DFT results

VRh2Cu (P4/mmm, No. 123) by r²SCAN → free-carrier plasma frequency 3.99 eV, root-mean-square Fermi velocity 3.98 ×10⁵ m/s, figure of merit ρ0λ 13.5 ×10⁻¹⁶ Ω m², ħω_p,min 3.75 eV, ħω_p (max) 4.11 eV, ρ0λ along the best axis 12.9 ×10⁻¹⁶ Ω m²
Ni6Cu5Si (Cmmm, No. 65) by r²SCAN → free-carrier plasma frequency 4.00 eV, root-mean-square Fermi velocity 4.72 ×10⁵ m/s, figure of merit ρ0λ 15.3 ×10⁻¹⁶ Ω m², ħω_p,min 3.74 eV, ħω_p (max) 4.34 eV, ρ0λ along the best axis 12.9 ×10⁻¹⁶ Ω m²
Ga4SnBi (F-43m, No. 216) by r²SCAN → free-carrier plasma frequency 9.79 eV, root-mean-square Fermi velocity 13.5 ×10⁵ m/s, figure of merit ρ0λ 7.20 ×10⁻¹⁶ Ω m²
Mg2TiAl5 (I4/mmm, No. 139) by r²SCAN → free-carrier plasma frequency 4.54 eV, root-mean-square Fermi velocity 6.00 ×10⁵ m/s, figure of merit ρ0λ 15.3 ×10⁻¹⁶ Ω m², ħω_p,min 4.16 eV, ħω_p (max) 4.72 eV, ρ0λ along the best axis 14.6 ×10⁻¹⁶ Ω m²